Calculated properties

We ran r2SCAN+rVV10 on r2SCAN geometries on decohesion at a (001) layer of antimony atoms substituting for silicon in moly disilicide (MoSi2) (I4/mmm, #139) (C11b structure, Sb sheet of 2.44 nm⁻² or 1 per 4 primitive surface cells, uncharged cell, fracture plane between atomic layers spaced 1.33 Å, Si outermost on each face) (remark: not checked against measurements) and found that its change in the relaxed work of separation per Sb atom (its segregation energy from the crystal to the new surface, negative if it embrittles) is -2.93 eV, its relative change in the relaxed work of separation (from the pure crystal's) is -20.9 % and its relaxed work of separation (both faces together) is 4.33 J/m².